## ScTeI (space group Pmmn, no. 59)
HSE06 with spin-orbit coupling where it matters, over all directions results
electron band mass: 0.93 m_0

## strontium lead sulfide (Sr₃PbS₄) (space group I4/mmm, no. 139)
r2SCAN+rVV10 results
electron band mass: 0.27 m_0

## cadmium zinc sulfide (Cd₂ZnS₃) (space group Imm2, no. 44)
r2SCAN, without spin-orbit coupling, over all directions results
electron band mass: 0.18 m_0

## orthorhombic ZnGeN₂ (space group Pna2₁, no. 33)
HSE06 with spin-orbit coupling where it matters, over all directions results
electron band mass: 0.23 m_0